First-principles data

rhombohedral La<sub>4</sub>P<sub>3</sub> in No. 166 was studied in r2SCAN+rVV10, where its lightness in the CIE L*a*b* color space equals 61, its color coordinate a* equals -3, its CIELAB b* equals -5 and its CIELAB chroma equals 6.
tetragonal CuMgPtZn in No. 119 was studied in r²SCAN, where its lightness in the CIE L*a*b* color space equals 85, its color coordinate a* equals 1, its CIELAB b* equals 23 and its CIELAB chroma equals 23.
tetragonal AlCa<sub>2</sub>Rh<sub>5</sub>Si<sub>2</sub> in No. 127 was studied in r²SCAN, where its lightness in the CIE L*a*b* color space equals 77, its color coordinate a* equals 1, its CIELAB b* equals 9 and its CIELAB chroma equals 9.
Within r²SCAN, rhombohedral Co<sub>2</sub>Ga<sub>4</sub>MnNi in No. 166 is found to have a lightness in the CIE L*a*b* color space of 73, a color coordinate a* of -1, a CIELAB b* of 2 and a CIELAB chroma of 2.
Within r²SCAN, tetragonal PSi<sub>2</sub>Ti<sub>5</sub> in No. 140 is found to have a lightness in the CIE L*a*b* color space of 76, a color coordinate a* of -2, a CIELAB b* of 3 and a CIELAB chroma of 4.
Within r2SCAN+rVV10, orthorhombic AgCuScSe<sub>3</sub> in No. 63 is found to have a lightness in the CIE L*a*b* color space of 60, a color coordinate a* of -2, a CIELAB b* of -10 and a CIELAB chroma of 10.
hexagonal Al<sub>3</sub>RuSi<sub>2</sub>Y<sub>3</sub> in No. 189 was studied in r²SCAN, where its lightness in the CIE L*a*b* color space equals 74, its color coordinate a* equals 2, its CIELAB b* equals -4 and its CIELAB chroma equals 5.
rhombohedral Ca<sub>3</sub>Rh<sub>2</sub>Zn in No. 167 was studied in r²SCAN, where its lightness in the CIE L*a*b* color space equals 76, its color coordinate a* equals -1, its CIELAB b* equals 4 and its CIELAB chroma equals 4.
Within r²SCAN, tetragonal Au<sub>2</sub>Ta<sub>3</sub> in No. 139 is found to have a lightness in the CIE L*a*b* color space of 77, a color coordinate a* of 1, a CIELAB b* of -2 and a CIELAB chroma of 2.
trigonal Ba<sub>3</sub>O<sub>9</sub>Sb<sub>2</sub>Sn in No. 164 was studied in r²SCAN, where its lightness in the CIE L*a*b* color space equals 30, its color coordinate a* equals 18, its CIELAB b* equals 10 and its CIELAB chroma equals 20.
Within r²SCAN, tetragonal Pd<sub>3</sub>Sb<sub>4</sub>Sr<sub>2</sub>Zr in No. 115 is found to have a lightness in the CIE L*a*b* color space of 69, a color coordinate a* of 0.00, a CIELAB b* of 1 and a CIELAB chroma of 1.
hexagonal Bi<sub>2</sub>Mg<sub>6</sub>Rh in No. 189 was studied in r²SCAN, where its lightness in the CIE L*a*b* color space equals 76, its color coordinate a* equals 0.00, its CIELAB b* equals 5 and its CIELAB chroma equals 5.
Within r²SCAN, tetragonal AgCu<sub>4</sub>Pd<sub>5</sub> in No. 123 is found to have a lightness in the CIE L*a*b* color space of 82, a color coordinate a* of 1, a CIELAB b* of 4 and a CIELAB chroma of 4.
monoclinic Ba<sub>2</sub>P<sub>2</sub>Pt in No. 12 was studied in r2SCAN+rVV10, where its lightness in the CIE L*a*b* color space equals 64, its color coordinate a* equals 1, its CIELAB b* equals -1 and its CIELAB chroma equals 1.
orthorhombic Ca<sub>2</sub>Ge<sub>3</sub>Ir in No. 69 was studied in r²SCAN, where its lightness in the CIE L*a*b* color space equals 70, its color coordinate a* equals 8, its CIELAB b* equals 0.00 and its CIELAB chroma equals 8.
Within r2SCAN+rVV10, rhombohedral AlSr in No. 166 is found to have a lightness in the CIE L*a*b* color space of 78, a color coordinate a* of 5, a CIELAB b* of 9 and a CIELAB chroma of 11.
tetragonal MnRu<sub>2</sub>Sc in No. 123 was studied in r²SCAN, where its lightness in the CIE L*a*b* color space equals 77, its color coordinate a* equals 3, its CIELAB b* equals 1 and its CIELAB chroma equals 3.
tetragonal GaIr<sub>2</sub>Mn<sub>4</sub>Si in No. 115 was studied in r²SCAN, where its lightness in the CIE L*a*b* color space equals 76, its color coordinate a* equals 2, its CIELAB b* equals -4 and its CIELAB chroma equals 4.
Within r²SCAN, trigonal HfPdPt in No. 164 is found to have a lightness in the CIE L*a*b* color space of 74, a color coordinate a* of -1, a CIELAB b* of -3 and a CIELAB chroma of 4.
monoclinic BBr<sub>4</sub>Dy<sub>4</sub>I in No. 12 was studied in r2SCAN+rVV10, where its lightness in the CIE L*a*b* color space equals 56, its color coordinate a* equals -3, its CIELAB b* equals 6 and its CIELAB chroma equals 7.
La3ZnN in P4/mbm was studied in r2SCAN+rVV10, where its lightness in the CIE L*a*b* color space equals 79, its color coordinate a* equals 1, its CIELAB b* equals 2 and its CIELAB chroma equals 3.
Within r²SCAN, rhombohedral CoCu in No. 166 is found to have a lightness in the CIE L*a*b* color space of 85, a color coordinate a* of -1, a CIELAB b* of 5 and a CIELAB chroma of 5.
orthorhombic RhSi<sub>2</sub>Ti in No. 62 was studied in r²SCAN, where its lightness in the CIE L*a*b* color space equals 79, its color coordinate a* equals -2, its CIELAB b* equals 4 and its CIELAB chroma equals 4.
Within r²SCAN, monoclinic Ag<sub>3</sub>PdSr in No. 11 is found to have a lightness in the CIE L*a*b* color space of 80, a color coordinate a* of 5, a CIELAB b* of 9 and a CIELAB chroma of 10.